| Compound | Symmetry | Case | Theory | Remark | Total magnetic moment per atom [Bohr magnetons per atom] |
|---|---|---|---|---|---|
| Cr3Al2B2 | Cmmm | biaxially strained by +2% in the (001) plane | PBEsol | not the ground state | 0.37 |
| EuCu2Si2 | I4/mmm | - | PBEsol | - | 1.34 |
| KPrS2 | R-3m | - | HSE06 | - | 0.50 |
| YCoF6 | R-3 | - | WC | - | 0.50 |
| Fe2Co5Ni | I4/mmm | uniaxially strained by -1% along [001] | r2SCAN | - | 1.91 |
| MnIn2SnO6 | R3 | - | HSE06 | - | 0.50 |
| LaMnIn5 | P4/mmm | (100) biaxial strain, ε∥ = +1%, ε⊥ = 0 | PBEsol | - | 0.39 |
| PbReF6 | R-3 | - | PBEsol+SOC | - | 0.36 |
| NaUO3 | Pm-3m | - | TM | - | 0.20 |
| Cu2NiSnO4 | P2/m | parallel spin alignment | HSE06 | - | 0.25 |
| Cr2Se2ClI | Pmm2 | (001) biaxial strain, ε∥ = +3%, ε⊥ = 0 | r²SCAN+SOC | - | 1.00 |
| Ca2VInAl2S8 | P-42m | - | B1WC | - | 0.14 |
| Fe3Zn | Fm-3m | - | optPBE-vdW | - | 1.75 |
| Mn5RuFe4 | P4/mmm | - | LDA | - | 1.45 |
| Co5Cu2Ag7 | P4/mmm | - | LDA | - | 0.60 |
| Ti3Cu4 | I4/mmm | - | LDA | - | 0.00 |